| crystal | space group | method | ΔE(VB1–VB2) [eV] |
|---|---|---|---|
| RbTlTiO3 | Cmcm | r2SCAN meta-GGA | 0.00 |